Calculated properties

Within r2SCAN on r2SCAN+rVV10 geometries, an N atom (in C12H33N4Zr; bonded to 2 C and Zr; one of 3 alike) of reacted Zr(NEtMe)4 (turned into C12H33N4Zr (with H from the slab, on O)) on α-quartz SiO2(0001) with 9.7 geminal silanols per nm² (coverage 0.70 per nm²) (remark: other products may be lower) is found to have a ground-state Bader charge of N of -1.30 e, a Bader charge of N with the core hole (hole charge included) of -1.21 e, a screening electrons gained by the adsorbate with the core hole (Bader count, which overstates charge transfer) of 0.08 and a max–min spread in initial-state N 1s chemical shifts among like atoms of 0.32 eV. Within B3LYP-D4/C-PCM, water-induced Si–O bond scission in aqueous SiF3-OSiH3 (a molecular model of SiO2) (neat H₂O, associative path, 3 added explicit H₂O) (remark: this method missed its lab check) is found to have a Gibbs free energy rise ΔG (25 °C, between the two barrier-defining points of ωB97M-V) of 31.4 kJ mol⁻¹. Germanium on the silicon sublattice at the (001) stacking fault in TiSi2 (titanium silicide) [Fddd] (fault vector 1/4[110], cell axes ordered b < a < c) was studied in RPBE on r2SCAN geometries (remark: not checked against measurements), where its ΔE_seg (site adjacent to the fault plane, nearest position, negative = segregation favored) equals -0.024 eV. three-step thermal Rh ALD on Rh(111) (Rh(Me-amd)(CO)2 → O2 → CH3OH) (doses: 10 Pa for 2 s then 100 Pa for 10 s then 100 Pa for 10 s, with 5 s purges, Me-amd: N,N'-dimethylacetamidinate) was studied in a mean-field microkinetic model on r2SCAN+rVV10//rev-vdW-DF2 (worse than guessing on published processes) (remark: this model missed its lab check; the model has no sink for the precursor's carbon, so any that stays limits growth; the slab's lower magnetic state isn't used; self-limited growth), where its net Rh gain per ALD cycle at a substrate temperature of 300 °C equals 2.8 atoms/nm². a pseudomorphic Zr film on the bare cubic TaN(100) surface was studied in rev-vdW-DF2 (remark: the same calculation in r2SCAN+rVV10 missed its lab check on wetting; depends on the slab's thickness, as the crystal is unstable; a soft, vacancy-free slab, unlike the real crystal; the slab's layers can slide, which moves energies by 0.2 eV), where its differential formation energy per atom of monolayer 1, unstrained bulk metal reference (wetting if negative) equals -0.55 eV, its formation energy per atom of monolayer 2 relative to the unstrained bulk metal equals 0.21 eV, its Δγ for the first monolayer, bulk-metal reference equals -0.92 J/m2 and its −E_ads per atom for the first monolayer, relative to free atoms (positive = bound) equals 6.90 eV. Within r2SCAN, an In atom (bonded to 5 O; 3.93 Å from the defect) at interstitial H (charge -1; as H on metal; nearest metals Ga at 1.6 Å, Zn at 2.6 Å, Zn at 2.9 Å, Zn at 3.0 Å and Zn at 3.0 Å) in amorphous In-Ga-Zn oxide (In:Ga:Zn = 1:1:4) (remark: not checked against measurements; a learned potential made the glass; usually not the lowest form at this charge; without the cell's charged background, about 0.2 eV higher per unit of positive charge; with the core hole its sign may differ) is found to have a ΔE_B(In 1s, initial state) with respect to the pristine-film In average of 0.05 eV and an initial-state contribution to the In 1s binding energy shift, referenced to the same atom with no defect present of 0.06 eV. Within HSE06 on r2SCAN geometries, interstitial Fe at the 30° Shockley partial in Si [Fd-3m] (Burgers vector 1/6⟨112⟩, line along ⟨110⟩, glide plane (111), core structure: glide set, with its core atoms paired along the line, one defect per 15.4 Å of line) (remark: not checked against measurements) is found to have a lowest-formation-energy charge state in the dislocation core, E_F at midgap of 1 e, an equilibrium charge state q in the bulk for E_F = E_VBM + E_g/2 of 1 e, a core-site defect level (+1/0) above bulk E_v of 0.62 eV and a bulk defect level (+1/0) above E_v of 0.75 eV. Within r2SCAN ΔSCF on r2SCAN+rVV10 geometries, a C atom (in C9H21O6Ti; bonded to H, O and 2 C; one of 2 alike) of the adsorbed product of the step O-Ti(OiPr)3* + O3 → O-Ti(OiPr)2(OCMe2-OOOH)* (earlier: Ti(OiPr)4 binds at O-H and loses OiPr as iPrOH) on hydroxylated anatase TiO2 (001) facet with 4.7 singly coordinated OH groups per nm² (θ = 0.78 nm⁻²) (remark: its lab check passed, but had no case like this; the real surface's full reconstruction is left out; the product may have lower forms) is found to have a C 1s binding energy (referenced to the vacuum level of the adsorbate-free surface, calibrated to one measured line) of 291.29 eV. Within r2SCAN, a Si dangling bond (backed by three Si, a model of the Pb1 centre) near the interface of structural model 3 of the Si(001)/SiO2 interface (1.0 Å into the Si from interface 1, total charge 0, reaction: Si• + H2 → Si-H + H) (remark: one path at one site in one model; the same calculation in HSE06 missed its lab check) is found to have an initial-state energy on the reaction path, measured from the bare neutral dangling bond and isolated H2 of 0.12 eV, an energy of the transition state with respect to the neutral dangling bond plus free H2 of 1.34 eV, a FS energy referenced to the separated reactants, neutral dangling bond and gas-phase H2 of 1.27 eV and a reaction energy ΔE_r with non-interacting reactants and non-interacting products of 1.35 eV. Within r2SCAN, an interstitial silicon atom (Si_i) in V2AlC (vanadium aluminum carbide) [P63/mmc] (remark: not checked against measurements) is found to have a Si defect formation energy (reference: elemental bulk Si) of 3.11 eV. the gas-phase dissociation AlMe2(iPr) → AlMe(iPr) + CH3 was studied in B2GP-PLYP-D3(BJ)//ωB97X-D3(BJ) (remark: not checked against measurements), where its dissociation energy at 0 K equals 3.44 eV. An interstitial hydrogen atom (H_i) in NiSi (nickel silicide) [Pnma] (another low-lying interstitial site, hydrogen adjacent to 2 nickel and 2 silicon atoms, 1.58 Å from the nearest nickel position in the perfect crystal) was studied in r2SCAN, where its nearest H–Ni separation equals 1.59 Å and its nearest H–Si separation equals 1.81 Å. Hf5Si3 [P63/mcm] (r2SCAN structure) was studied in r2SCAN + spin-orbit coupling, where its v_F (Fermi-surface average) equals 4.10 ×10⁵ m/s. Within a collision-limit estimate on r2SCAN-D4//PBE0-D3(BJ), the gas-phase reaction SnMe3(SH) → SnMe3 + SH (remark: not checked against measurements) is found to have a log10(k∞,max/s⁻¹) at 200 °C of -17.4, a log10(k∞,max/s⁻¹) at 300 °C of -11.4 and a log10(k∞,max/s⁻¹) at 400 °C of -7.1. gaseous ZnMe(NCO) (name: (isocyanato)(methyl)zinc) was studied in ωB97M-V without VV10//ωB97X-D3(BJ) (remark: not checked against measurements), where its mean static electronic polarizability volume α′ equals 8.63 Å^3. Co/Au(111) (single adatom) was studied in r2SCAN+rVV10, where its distance to the closest Au atom at the transition state for the easiest surface hop equals 2.46 Å, its height above the topmost atom of the clean surface at the saddle point of the lowest-barrier hop equals 1.71 Å, its Bader partial charge at the lowest-barrier hop's transition state equals 0.50 e and its unsigned Hirshfeld spin moment of the adatom in the transition state for the easiest hop equals 2.18 Bohr magnetons.